First-principles data

- YSc2Au3Sb4 in I-42d: HSE06 hybrid DFT computed minimum direct energy gap 1.03 eV
- ZrRhIn in P-62m, hexagonal: a learned potential, harmonic, on a structure that the potential relaxed and DFT didn't MLIP-predicted lowest ω<sub>opt</sub>(Γ) (< 0 if imaginary) 93 cm^-1, highest Γ-point phonon frequency without LO-TO splitting (machine-learning potential) 219 cm^-1, MLIP-predicted frequency of the softest cell-doubling mode (negative for an unstable mode) 43 cm^-1, largest imaginary phonon frequency from a machine-learning potential (given as negative, 0 if none) 0 cm^-1, upper limit of the phonon spectrum predicted by an ML potential 241 cm^-1, mean phonon frequency ⟨ω⟩ (MLIP) 142 cm^-1
- GdMnCu4 in F-43m, (110) surface: r2SCAN meta-GGA WF 3.91 eV
- ZnGa<sub>2</sub>SnN<sub>4</sub> in Pc, monoclinic: HSE06 hybrid DFT computed minimum direct energy gap 2.18 eV, computed electronic band gap E<sub>g</sub> with SOC included 2.18 eV, D<sub>calc</sub> 6.38 g/cc, energy relative to competing phases 18 meV/atom
- zinc carbodiimide (ZnCN<sub>2</sub>) in Cmc2<sub>1</sub>, orthorhombic: r2SCAN meta-GGA bulk modulus 83 GPa
- Tl2Zn3Te4 in Ibam: r2SCAN+rVV10 D<sub>calc</sub> 6.89 g/cc, energy relative to competing phases 63 meV/atom, cohesive energy 2.60 eV atom⁻¹
- Ba3Pb3TiNb4O18 in R3m: HSE06 hybrid DFT computed VBM–CBM gap 3.73 eV
- zircon-type scandium(III) phosphate in I4<sub>1</sub>/amd, tetragonal: r2SCAN meta-GGA ΔH<sub>f</sub> -3.16 eV atom⁻¹
- ScZr<sub>2</sub> in Cmcm, orthorhombic, spin-orbit: if heavy: r2SCAN with the coupling to phonons r2SCAN electronic specific heat coefficient γ, including any spin-orbit correction 16.28 mJ/(mol K²)
- MgAl<sub>4</sub>HfN<sub>6</sub> in Cm, monoclinic: r2SCAN meta-GGA hydrostatic piezoelectric strain constant 3.7 pC/N, maximum shear piezoelectric coefficient 14.9 pC/N, k²_max (thickness-shear mode) 16.7 %
- Cs<sub>4</sub>Pb<sub>3</sub>Sn in P-43n, cubic: r2SCANh computed minimum direct energy gap 1.49 eV, D<sub>calc</sub> 5.20 g/cc
- RbNb6S8 in P-6: anisotropic Eliashberg theory in r2SCAN anisotropic Eliashberg T<sub>c</sub> (r2SCAN) 0.8 K